Calculated properties

| formula | symmetry | theory | result |
|---|---|---|---|
| Fe2PtCo6 | C2/m | PBEsol | average nearest-neighbor distance around Co (CN = 12) 2.500 Å |
| monoclinic Cu2CoVZr2 | C2/m, monoclinic | r2SCAN | average nearest-neighbor distance around Co (CN = 12) 2.726 Å; average nearest-neighbor distance around Cu (CN = 12) 2.730 Å |
| orthorhombic Al10NiCo3Ti2 | Amm2, orthorhombic | r2SCAN | average nearest-neighbor distance around Co (CN = 12) 2.553 Å |
| Fe3CoPt4Ni6 | Pm | PBEsol | average nearest-neighbor distance around Co (CN = 12) 2.581 Å; average nearest-neighbor distance around Fe (CN = 12) 2.588 Å |
| orthorhombic Cu10Ni3Co3 | Cmmm, orthorhombic | r2SCAN | average nearest-neighbor distance around Co (CN = 12) 2.518 Å |
| Mn2CoNi12 | C2/m | r2SCAN | average nearest-neighbor distance around Co (CN = 12) 2.504 Å; average nearest-neighbor distance around Mn (CN = 12) 2.513 Å |